Simulation summary

- Hf<sub>3</sub>S<sub>4</sub>Te<sub>2</sub> (P3m1, trigonal), Hf-site Ta (TaHf) (site 2 of 3), 1/12 substitution: EV93 density of states within about 0.4 eV of the Fermi level 0.275 states/eV per atom
- zirconium vanadium antimonide Zr<sub>6</sub>VSb<sub>2</sub> (P31m, trigonal), Sb-site Pb (Pb<sub>Sb</sub>), 1/6 substitution: r²SCAN+rVV10 density of states within about 0.4 eV of the Fermi level 0.812 states/eV per atom
- scandium thallium boride Sc<sub>3</sub>TlB (Pm-3m, cubic), neutral vacant Sc site (VSc), calculated in a cell of 35 atoms: optB88-vdW density of states within about 0.4 eV of the Fermi level 1.016 states/eV per atom
- ordered Zr<sub>0.5</sub>Ti<sub>0.5</sub>Se<sub>2</sub> (P2/m, monoclinic), Ti-site Ca (CaTi), 1/4 substitution: DFT (LDA) density of states within about 0.4 eV of the Fermi level 0.321 states/eV per atom
- ordered Ba<sub>0.25</sub>Ca<sub>0.75</sub>Al<sub>2</sub> (P3m1, trigonal), Ca-site Sc (ScCa) (next to 12 Al, 3 Ba and 1 Ca), 1/9 substitution: DFT-PBEsol density of states within about 0.4 eV of the Fermi level 0.521 states/eV per atom
- Mg3LaY2Zn6In3 (C2): DFT-PBEsol density of states within about 0.4 eV of the Fermi level 0.500 states/eV per atom, energy of mixing from MgLaZn2In and MgYZn2In in the F222 structure 1.629 meV/atom
- ordered Sn<sub>0.5</sub>Ge<sub>0.5</sub> (P-4m2, tetragonal), Sn-site Sb (SbSn) (site 1 of 2), 1/16 substitution: MS-PBEl density of states within about 0.4 eV of the Fermi level 0.155 states/eV per atom
- intermetallic NbRh (P4/mmm, tetragonal), Nb-site Pb (PbNb), 1/16 substitution: DFT-PBEsol density of states within about 0.4 eV of the Fermi level 0.800 states/eV per atom
- Ta<sub>2</sub>W<sub>3</sub>S<sub>9</sub>Se (R3m, rhombohedral), neutral vacant W site (VW) (site 1 of 3), calculated in a cell of 45 atoms: optB88-vdW density of states within about 0.4 eV of the Fermi level 0.386 states/eV per atom
- CsCl-type NiAl: r²SCAN-L density of states within about 0.4 eV of the Fermi level 0.458 states/eV per atom
- tungsten molybdenum carbide W<sub>4</sub>Mo<sub>2</sub>C<sub>3</sub> (Cm, monoclinic), neutral vacant W site (VW) (site 1 of 3), calculated in a cell of 27 atoms: DFT-PBEsol density of states within about 0.4 eV of the Fermi level 0.504 states/eV per atom
- HfRhNi4 (F-43m), Pt substituting for Rh, 1 in 4: vdW-DF2 density of states within about 0.4 eV of the Fermi level 1.482 states/eV per atom